Computed values

| crystal | symmetry | system | functional | result |
|---|---|---|---|---|
| trigonal MgHgZnSe<sub>3</sub> | P3m1 | -1% (11-20) biaxial strain | DFT (LDA) | calculated E<sub>g</sub>^dir 0.150 eV |
| trigonal InGa<sub>2</sub>Al<sub>3</sub>As<sub>6</sub> | P3m1 | (0001) biaxial strain, ε<sub>∥</sub> = +4.5%, ε<sub>⊥</sub> = 0 | DFT-HSE06 | calculated E<sub>g</sub>^dir 0.920 eV; E<sub>strained</sub> − E<sub>unstrained</sub> 47.65 meV per atom; mean in-plane normal stress in the tension-positive convention 6.436 GPa |